DFT results

According to DFT (PBE), tetragonal BaYBi (I4/mmm) has a formation energy of -0.73 eV/atom. According to DFT (PBE), tetragonal KLa₃Sb₂ (P4/nmm) has a formation energy of -0.75 eV/atom. At the r2SCAN+rVV10 level, delafossite LaCuO₂ (R3̄m) shows a formation energy of -2.50 eV/atom. According to r2SCAN+rVV10, ThSiS (I4/mmm) has a formation energy of -1.52 eV/atom.